A surface Hf atom (bonded to 6 O, and to Cl of the adsorbate; 1.3 Å below the adsorbate-free surface's top heavy atom; one of 2 alike) beside reacted SiH3Cl (split into SiH3 (on O) and Cl (on Hf)) on HfO2(-111) (monoclinic, clean surface) (areal coverage of 0.76 per square nanometer) was studied in PBEsol ΔSCF on r2SCAN+rVV10 geometries (remark: its lab check passed, but had no case like this; its calibration, in a metal, may not carry over; other products may be lower; less sure for a transition metal in a compound), where its binding energy Eb of the hafnium 4f7/2 level with respect to the vacuum level of the surface without adsorbates (calibrated to one measured line) equals 21.38 eV.
Within RPBE ΔSCF on r2SCAN+rVV10 geometries, a surface Ti atom (bonded to 8 Si, and to N of the adsorbate; 0.1 Å below the adsorbate-free surface's top heavy atom) beside intact adsorbed NH on pristine (001) facet of C54-type TiSi2 (areal coverage of 0.64 per square nanometer) (remark: its lab check passed, but had no case like this; the thin slab distorts; the surface is metastable, as it has a lower form) is found to have a Ti 2p3/2 relative binding energy (substrate line set to zero) of 0.43 eV.
Within TASK on r2SCAN geometries, In2O3 (Ia-3) doped on In sites at an atomic ratio P/(P + In) = 6.25% (1.9×10²¹ cm⁻³) (neutral dopant in a periodic supercell, site coordinated by 6 O, undoped r2SCAN lattice parameters, site symmetry 2, without SOC) (remark: the same calculation in HSE06 missed its lab check; the host is distorted throughout the cell) is found to have a Burstein–Moss shift of the undoped host at the same electron concentration in the rigid-band approximation of 2.249 eV, a m*e,opt of the undoped host in the RBA at matched carrier density of 0.708 m0 and an unscreened plasmon energy of the undoped host at matched electron density in the rigid-band approximation (RBA) of 2.73 eV.
the gas-phase abstraction pathway from ZrF4 + SiCl3 to ZrF3 + SiCl3F was studied in transition-state theory with Eckart tunneling on ωB97M-V//ωB97X-D3(BJ) (remark: not checked against measurements), where its log₁₀ of the rate coefficient in cm³ molecule⁻¹ s⁻¹ at 100 °C in the high-pressure limit equals -17.1, its log₁₀ of the rate coefficient in cm³ molecule⁻¹ s⁻¹ at 200 °C in the high-pressure limit equals -16.6, its log₁₀ of the rate coefficient in cm³ molecule⁻¹ s⁻¹ at 300 °C in the high-pressure limit equals -16.2 and its log₁₀ of the rate coefficient in cm³ molecule⁻¹ s⁻¹ at 400 °C in the high-pressure limit equals -15.9.
Within DD-PBE0 on HSE06 geometries, Cd on Ti's site in tetragonal SrTiO3 in I4/mcm (charge -1, spin 1/2, about C1 symmetry, nucleus: Cd with 6 O at 2.14 to 2.22 Å, part of the defect, 4.38 Å from the atom with the most spin) (remark: this charge is never the stable one; some of the distortion may be the host's own; the isotropic part lacks core polarization) is found to have an isotropic part of the hyperfine interaction with cadmium-111 of 62.2 MHz and an axial hyperfine parameter b of ¹¹¹Cd (defined by A∥ = a + 2b) of -19.0 MHz.
substitutional W on an Zn site near the amorphous Al2O3/amorphous InGaZn4O7 interface (0.0 Å into the a-Al2O3 from interface 1) was studied in HSE (remark: one site in one model; one charge is only metastable; this method missed its lab check), where its Et − Ev (+3/+2), a-InGaZn4O7 equals 2.52 eV, its Et − Ev (+2/+1), a-InGaZn4O7 equals 3.06 eV and its Et − Ev (+1/0), a-InGaZn4O7 equals 3.44 eV.
the Ge-H bond of GeH3-H oxidized by aqueous H2O2 in the presence of F⁻ (3 extra waters included explicitly, relative to the preassociated etchant at 1 M, single-step oxidation path) was studied in DLPNO-CCSD(T)/CBS//B3LYP-D4 plus ωB97M-V/SMD solvation (remark: this method missed its lab check; another saddle is lower in this method; ωB97M-V's barriers for Ge and SiGe are far above those from measured etch rates), where its ΔG‡(25 °C, largest rise from reactants or any earlier minimum) equals 165.0 kJ/mol and its log₁₀(k_TST/s⁻¹) per bond (25 °C, [preassociated etchant] = 1 M) equals -16.1.
Within HSE06 (relaxed in HSE06), F occupying the oxygen site in a-InGaZnO4 (O site with d(O–Zn) = 1.97 Å and d(O–In) = 2.06, 2.20, 2.21 Å in the defect-free cell) (remark: a learned potential made the glass; not checked against measurements; one site in one model) is found to have a Fermi level, counted upwards from the conduction band minimum, at which the ion takes two electrons and parts into a neutral O vacancy and a distant ion (charge +1) of -0.02 eV.
A surface Si atom (bonded to H and 3 C; level with the adsorbate-free surface's top heavy atom) beside reacted PH3 (split into PH2 (on C) and H (on Si)) on 4H-SiC slab with a bare (11-20) face (areal coverage of 0.93 per square nanometer) was studied in PBEsol ΔSCF on r2SCAN+rVV10 geometries (remark: its lab check passed, but had no case like this; other products may be lower), where its binding energy Eb of the silicon 2p3/2 level with respect to the vacuum level of the surface without adsorbates (calibrated to one measured line) equals 105.40 eV and its Si 2p3/2 relative binding energy (substrate line set to zero) equals -0.16 eV.
SiHCl3* dissociation to SiHCl2* and Cl* on the Co/Si-terminated CoSi(100) surface at a preadsorbed CH2CHCH2 coverage of 3.4 nm⁻² (1.17 nm² surface supercell) was studied in harmonic transition-state theory on rev-vdW-DF2 (remark: this method missed its lab check on clean surfaces' barriers; the barrier may be too high, as the path starts above the reactants' lowest state; the layer rearranges into a higher form than its reference, and a lower one may exist; the barrier may be too low, as DFT didn't follow the whole path), where its log10 of the reactive sticking probability at 300 °C, assuming no blocking by the layer equals -3.8.
interstitial H near the interface of SiO2 on Si0.75Ge0.25(110) strained to Si (in the Si0.75Ge0.25, 9.4 Å from interface 2, relaxed at charge +1 with bonds to 1 Ge + 1 Si and at charge -1 with bonds to 1 Si) was studied in HISS (remark: one site in one model; includes a wider rearrangement of the stack; its depth differs with its charge; the same calculation in HSE06 missed its lab check), where its effective correlation energy U for defect charge q = 0 equals -0.36 eV.
Within LAK on r2SCAN geometries, an O atom (neighbours Ga at 1.91 Å (which has 3 O), Ga at 1.92 Å (4 O), Zn at 2.03 Å (5 O), Zn at 2.07 Å (4 O); 3.08 Å from the defect) at an O vacancy holding one H (charge 0; as H on metal; the missing O was bonded to 3 Ga; nearest metals Ga at 1.7 Å, Ga at 1.9 Å, Ga at 2.3 Å, Zn at 3.4 Å and Zn at 3.7 Å) in amorphous Ga-Zn oxide (Ga:Zn = 1:2) (remark: not checked against measurements; a learned potential made the glass; it may ionize in a larger cell; this form is never the stable one in HSE06) is found to have an isotropic component of the ¹⁷O hyperfine tensor of -94.0 MHz, a principal value of A(¹⁷O) with the smallest magnitude of -89.0 MHz, an intermediate-magnitude principal value of the ¹⁷O hyperfine tensor of -89.0 MHz and a largest-magnitude ¹⁷O A-tensor principal component of -105 MHz.
An O atom (neighbours Ga at 1.89 Å (which has 5 O), Zn at 1.90 Å (4 O), Zn at 1.91 Å (5 O); 3.95 Å from the defect) at an O vacancy (charge 0; the missing O was bonded to 1 In and 3 Zn; nearest metals Zn at 1.5 Å, In at 1.9 Å, Zn at 2.3 Å, Zn at 2.5 Å and Zn at 3.7 Å) in amorphous oxide with a metal composition of In:Ga:Zn = 2:1:2 (1 eV line broadening, absolute energy scale set by the measured peak of ZnO) was studied in r2SCAN with half a core hole (remark: such values missed their lab check; a learned potential made the glass), where its location of the 5th of 5 maxima in the O K-edge absorption cross-section equals 546.4 eV.
the aqueous cleavage of the Si-O bond of Si(OH)3-OC2H5 (a cluster model of deposited SiO2) by water (helped by H3PO4) (3 added explicit waters, c(etchant) = 1 mol/L, along the associative path) was studied in r2SCAN-D4/SMD//B3LYP-D4 (remark: this method missed its lab check), where its ΔG‡(25 °C, largest rise from reactants or any earlier minimum) equals 60.7 kJ/mol and its log₁₀(k_TST/s⁻¹) per bond (25 °C, [etchant] = 1 M) equals 2.2.
An O atom (bonded to 2 In and 2 Zn; 2.28 Å from the defect) at an O vacancy holding two H (charge 0; as two H on metals; the missing O was bonded to 1 In, 1 Ga and 2 Zn; nearest metals Ga at 1.8 Å, Zn at 2.1 Å, In at 2.4 Å, Zn at 2.6 Å and Ga at 3.3 Å) in amorphous oxide with a metal composition of In:Ga:Zn = 1:1:4 was studied in r²SCAN (remark: not checked against measurements; a learned potential made the glass; with the core hole its sign may differ), where its initial-state chemical shift of the O 1s binding energy from its mean in the defect-free film equals 0.35 eV and its O 1s binding energy shift without final-state effects, relative to the same atom in the absence of the defect equals -0.17 eV.
Within rev-vdW-DF2//r2SCAN+rVV10, the etch reaction CaO(s) + 2 HCl(g) + 2 CO(g) → CaCl2(CO)2(g) + H2O(g) of CaO (bulk) in Fm-3m (remark: only r2SCAN+rVV10 has a lab check's verdict) is found to have an overall reaction energy, normalised to the number of atoms removed of 0.11 eV.